DFT results

monoclinic HfO$_{2}$ (P2$_{1}$/c), tin-on-hafnium substitution paired with a carbon-on-oxygen substitution, at the O site with 3 Hf neighbors (average distance 2.08 Å), spin moment 0 μB in the +2 charge state and 1 μB in the +1 charge state, with the +1 charge state in a metastable structure by DD-r2SCAN (remark: it has rearranged away from the named sites; one charge is never the lowest (negative U); the host also self-traps holes; such values missed their lab check) => vertical PL energy, valence band hole captured by the defect at q = +1 3.88 eV, Franck-Condon photoionization energy for hole release from charge +2 6.15 eV
wurtzite GaN (P63mc), Al on Ga's site next to a vacancy of Ga, net spin 2 μB at charge -1 and 1 μB at charge -2 by HSE06 hybrid DFT => ε(−1/−2) − E$_{v}$ 1.80 eV, E$_{c}$ − ε(−1/−2) 1.41 eV